Computed values

TASK run on oxygen vacancy (V_O) close to the interface between amorphous SiO2 and amorphous InGaZnO4 (model 2), at a depth of 4.4 Å in amorphous SiO2 from interface 1, 2-fold coordinated by Si (remark: one site in one model; a metastable level in HSE06; a nearby site is lower; a lower state of another sort isn't counted; not converged with the cell's size; the same calculation in HSE06 missed its lab check) finished: (+2/+1) charge transition level above the VBM of amorphous InGaZnO4 = 1.73 eV
HISS run on an O vacancy near the interface of amorphous Al2O3 on amorphous InGaZnO4, 2.0 Å into the amorphous Al2O3 from interface 2, at a site bonded to 2 Al (remark: one site in one model; one charge is only metastable; the same calculation in HSE06 missed its lab check) finished: (+1/0) charge transition level above the VBM of amorphous InGaZnO4 = 3.57 eV